{"compound": "reaction MoH2Cp2* → MoHCp2* + H* on Mo(110) precovered with 11.4 H per nm²", "system": "1.75 nm² surface supercell", "method": "harmonic transition-state theory on r2SCAN+rVV10//rev-vdW-DF2", "remark": "the same calculation in rev-vdW-DF2 missed its lab check on clean surfaces' barriers; may be too fast, as any rise to the separated fragments isn't counted", "log10 of the reaction probability per collision from the gas (300 °C, if the layer doesn't block it)": 0.0}